DFT results

rVV10 predicts that TiP2O6F2 (P-3) (remark: without LO-TO splitting) has a top optical phonon of 1082 cm-1.